formula & symmetry & system & theory & remark & log10 diffusivity (m²/s, T = 100 °C) & log10 diffusivity (m²/s, T = 400 °C) & log10 diffusivity (m²/s, T = 800 °C) & Arrhenius activation energy Ea of diffusion at 400 °C [eV] & log10 D0 (D0 in m²/s, T = 400 °C) \\
\hline
Ru2Al3 intermetallic & I4/mmm, #139 & phosphorus diffusing interstitially, [001] direction, where diffusivity is lowest & RPBE + harmonic transition-state theory on rescaled r2SCAN geometries and vibrations & not checked against measurements; most of the impurity would be trapped at vacancies, so a measured diffusivity would be lower & -36.6 & -22.7 & -16.3 & 2.31 & -5.4 \\
ZrB2 & P6/mmm & C migration by the interstitial mechanism, on the way C takes a site of B and pushes that atom out, in the slowest direction, along [001] & r2SCAN+rVV10 + harmonic transition-state theory on rescaled r2SCAN geometries and vibrations & not checked against measurements; most of the impurity would be trapped at vacancies, so a measured diffusivity would be lower & -39.1 & -24.2 & -17.3 & 2.47 & -5.7 \\
TaN (tantalum nitride) & P-6m2, #187 & iodine diffusing interstitially, I replacing N at rest, the N atom expelled, D along [001] (slowest direction) & r2SCAN + harmonic transition-state theory & not checked against measurements; the small cell strains the interstitial, raising its energy; the small cell strains the saddle, raising its energy; one saddle of the network is mostly a move of host atoms, with an assumed prefactor; a lower path may have been missed; most of the impurity would be trapped at vacancies, so a measured diffusivity would be lower & -103.6 & -60.6 & -40.6 & 7.15 & -7.1 \\
TiAl3 & I4/mmm & Br migration by the interstitial mechanism, at rest Br takes a site of Al and pushes that atom out, in the fastest direction, within the (001) plane & r2SCAN+rVV10 + harmonic transition-state theory on rescaled r2SCAN geometries and vibrations & not checked against measurements; one saddle of the network is mostly a move of host atoms, with an assumed prefactor; most of the impurity would be trapped at vacancies, so a measured diffusivity would be lower & -23.1 & -16.2 & -12.9 & 1.15 & -7.6 \\
Mo3Al & Pm-3n & Ar migration by the interstitial mechanism & r2SCAN + harmonic transition-state theory & not checked against measurements; most of the impurity would be trapped at vacancies, so a measured diffusivity would be lower & -11.9 & -9.6 & -8.6 & 0.37 & -6.8 \\
WN (tungsten nitride) & Pm-3m, #221 & boron diffusing interstitially & PBEsol + harmonic transition-state theory on rescaled r2SCAN geometries and vibrations & not checked against measurements; a lower path may have been missed & -76.9 & -44.8 & -29.8 & 5.34 & -4.8 \\
TiC (titanium carbide) & Fm-3m, #225 & chlorine diffusing interstitially, stable configuration: substitutional Cl on the C sublattice plus the ejected C atom & RPBE + harmonic transition-state theory on rescaled r2SCAN geometries and vibrations & not checked against measurements; the lowest interstitial has a host atom off its site, which may take a high barrier to reach; the small cell strains the saddle, raising its energy; a lower path may have been missed; most of the impurity would be trapped at vacancies, so a measured diffusivity would be lower & -75.5 & -44.7 & -30.5 & 5.11 & -6.5 \\
Mo3Si (molybdenum silicide) & Pm-3n, #223 & phosphorus diffusing interstitially & PBEsol + harmonic transition-state theory on rescaled r2SCAN geometries and vibrations & not checked against measurements; most of the impurity would be trapped at vacancies, so a measured diffusivity would be lower & -8.8 & -8.2 & -7.9 & 0.10 & -7.4 \\